Calculated properties

tetragonal Al6TiSc (#123) / AM05 / N(E) within ~0.2 eV of EF 0.368 states/eV per atom
cubic InCu4Au (#216) / r²SCAN / N(E) within ~0.2 eV of EF 0.367 states/eV per atom
tetragonal Ru2MoW (#139) / vdW-DF-cx / N(E) within ~0.2 eV of EF 1.024 states/eV per atom / avg. Fermi velocity vF 5.643 10⁵ m/s
cubic Au4PdSr (#216) / LAK / N(E) within ~0.2 eV of EF 0.226 states/eV per atom
LaCuIn3 (I4mm) / HSEsol / N(E) within ~0.2 eV of EF 0.274 states/eV per atom
trigonal Ga2NiRh3 (#164), +1.5% shear strain between [0001] and [11-20] / GGA-PBEsol / N(E) within ~0.2 eV of EF 0.933 states/eV per atom / highest spin magnetic moment among all atomic sites 0.461 μ_B / total energy per atom referenced to zero strain 0.609 meV/atom / shearing stress (τ) 1.010 GPa
cubic SnPdSc (#216) / MS2 / N(E) within ~0.2 eV of EF 0.869 states/eV per atom / avg. Fermi velocity vF 3.699 10⁵ m/s
tetragonal Al2At3 (#141) / GGA-PBEsol (remark: doubtful: the k-mesh, or the interpolation on it, may be too coarse) / N(E) within ~0.2 eV of EF 0.389 states/eV per atom
tetragonal InMo3 (#123), on the lattice of Ta3In / optB88-vdW / N(E) within ~0.2 eV of EF 0.752 states/eV per atom / avg. Fermi velocity vF 3.122 10⁵ m/s
W5Cr (P4/mmm) / LDA+SOC / N(E) within ~0.2 eV of EF 0.526 states/eV per atom
SiGe4C (P3m1), +0.75% uniaxial strain along [1-100] / LDA / N(E) within ~0.2 eV of EF 0.073 states/eV per atom / total energy per atom referenced to zero strain 0.443 meV/atom / applied uniaxial stress (σ > 0 for tension) 1.074 GPa
cubic CoFeCrSi (#216) / BLYP / N(E) within ~0.2 eV of EF 0.725 states/eV per atom / avg. Fermi velocity vF 1.480 10⁵ m/s / spin polarisation near the Fermi level 99.90 % / highest spin magnetic moment among all atomic sites 1.685 μ_B
trigonal In2YbSb2 (#164) / LDA (VWN) / N(E) within ~0.2 eV of EF 0.996 states/eV per atom
rhombohedral InHf2N (#160) / LDA / N(E) within ~0.2 eV of EF 0.376 states/eV per atom / avg. Fermi velocity vF 4.531 10⁵ m/s
Ag2Se (Cmcm) / GGA-PBEsol / N(E) within ~0.2 eV of EF 0.156 states/eV per atom / ΔE relative to P212121 28.12 meV/atom
MnNi2Al (Fm-3m) / HISS / N(E) within ~0.2 eV of EF 0.103 states/eV per atom / spin polarisation near the Fermi level 94.25 % / highest spin magnetic moment among all atomic sites 4.219 μ_B
rhombohedral Mo4Ti (#166) / WC / N(E) within ~0.2 eV of EF 0.542 states/eV per atom
ZrTiW (Imma) / r²SCAN / N(E) within ~0.2 eV of EF 1.357 states/eV per atom / direction-averaged Drude plasma frequency 3.410 eV / (ρλ)_avg over directions 12.14 10⁻¹⁶ Ω m²
cubic NiHg (#221), -2.25% biaxial strain in the (001) plane / LDA / N(E) within ~0.2 eV of EF 0.612 states/eV per atom / avg. Fermi velocity vF 5.321 10⁵ m/s
HfTi3Mo2Pt2 (I4mm), -1.2% biaxial strain in the (110) plane / r²SCAN / N(E) within ~0.2 eV of EF 0.631 states/eV per atom / total energy per atom referenced to zero strain 3.845 meV/atom / avg. in-plane stress (+ = tension) -3.339 GPa
MgIrZn2 (P4/mmm) / MS2 / N(E) within ~0.2 eV of EF 0.406 states/eV per atom / avg. Fermi velocity vF 6.701 10⁵ m/s
RuB2 (Pmmn) / vdW-DF3-opt1 / N(E) within ~0.2 eV of EF 0.216 states/eV per atom
tetragonal Sn2Nb (#139) / r²SCAN / N(E) within ~0.2 eV of EF 0.365 states/eV per atom / avg. Fermi velocity vF 6.249 10⁵ m/s / direction-averaged Drude plasma frequency 4.490 eV / in-plane Drude plasma frequency 4.837 eV / Drude plasma energy ħω_p along the c axis 3.698 eV / (ρλ)_avg over directions 17.16 10⁻¹⁶ Ω m²
tetragonal BiIn2AgS2 (#119) / GGA-PBEsol / N(E) within ~0.2 eV of EF 0.169 states/eV per atom / G_VRH 11.38 GPa / E_Hill 31.74 GPa / C11 75.30 GPa / C12 37.66 GPa / C13 43.98 GPa